We ran HSE06 + spin-orbit coupling on conduction electrons in ZnS (zinc sulfide) (P3m1) and found that its S (300 K, doping 1e+18 cm⁻³) is -287 μV/K, its S (300 K, doping 1e+19 cm⁻³) is -115 μV/K and its S (300 K, doping 1e+20 cm⁻³) is -30 μV/K.

When p-type transport in ordered Mg0.2Zn0.8S (P3m1) is calculated with r2SCAN + spin-orbit coupling, the S (300 K, doping 1e+18 cm⁻³) is 524 μV/K, the S (300 K, doping 1e+19 cm⁻³) is 329 μV/K, the S (300 K, doping 1e+20 cm⁻³) is 148 μV/K and the S (300 K, doping 1e+21 cm⁻³) is 54 μV/K.

When conduction electrons in Ag6SiO4(SO4) (I41/amd) is calculated with r2SCAN + spin-orbit coupling (remark: The undoped crystal's own electrons and holes change the coefficient by 10 μV/K or more up to 10¹⁹ per cm³ at 300 K, up to 10²⁰ at 600 K and up to 10²⁰ at 900 K, and the second set's often at heavier doping and lower temperature too. Those values hang on the gap, and on giving electrons and holes the same relaxation time. r2SCAN usually makes a gap too narrow. HSE06 gives these bands a gap of 0.90 eV), the S (300 K, doping 1e+21 cm⁻³) is -22 μV/K.

We ran r2SCAN + spin-orbit coupling on conduction electrons in CaB2S3O13 (P21/m) and found that its S (300 K, doping 1e+21 cm⁻³) is -1 μV/K.

When conduction electrons in RbCdZrF7 (Cmcm) is calculated with r2SCAN + spin-orbit coupling, the S (300 K, doping 1e+21 cm⁻³) is -1 μV/K.

We ran hybrid DFT (HSE06) on conduction electrons in Cu3Ta7O19 (P63/m) and found that its S (300 K, doping 1e+18 cm⁻³) is -560 μV/K, its S (300 K, doping 1e+19 cm⁻³) is -363 μV/K, its S (300 K, doping 1e+20 cm⁻³) is -177 μV/K and its S (300 K, doping 1e+21 cm⁻³) is -42 μV/K.

When holes in CdPd3O4 (Pm-3n) is calculated with HSE06 + spin-orbit coupling, the S (300 K, doping 1e+18 cm⁻³) is 526 μV/K, the S (300 K, doping 1e+19 cm⁻³) is 348 μV/K, the S (300 K, doping 1e+20 cm⁻³) is 191 μV/K and the S (300 K, doping 1e+21 cm⁻³) is 111 μV/K.

We ran r2SCAN + spin-orbit coupling on p-type transport in Bi2Ga4O9 (Pbam) and found that its S (300 K, doping 1e+18 cm⁻³) is 784 μV/K, its S (300 K, doping 1e+19 cm⁻³) is 586 μV/K, its S (300 K, doping 1e+20 cm⁻³) is 389 μV/K and its S (300 K, doping 1e+21 cm⁻³) is 195 μV/K.

We ran r2SCAN + spin-orbit coupling on conduction electrons in Ba2Sn (Pnma) (remark: The undoped crystal's own electrons and holes change the coefficient by 10 μV/K or more up to 10¹⁹ per cm³ at 600 K and up to 10¹⁹ at 900 K, and the second set's often at heavier doping and lower temperature too. Those values hang on the gap, and on giving electrons and holes the same relaxation time. r2SCAN usually makes a gap too narrow. HSE06 gives these bands a gap of 0.38 eV) and found that its S (300 K, doping 1e+21 cm⁻³) is -37 μV/K.

We ran r2SCAN + spin-orbit coupling on conduction electrons in LaPdP (P63/mmc) (remark: The undoped crystal's own electrons and holes change the coefficient by 10 μV/K or more up to 10²¹ per cm³ at 300 K, up to 10²¹ at 600 K and up to 10²¹ at 900 K, and the second set's often at heavier doping and lower temperature too. Those values hang on the overlap, and on giving electrons and holes the same relaxation time. r2SCAN can close a real gap. HSE06 gives these bands no gap) and found that its S (300 K, doping 1e+21 cm⁻³) is -9 μV/K.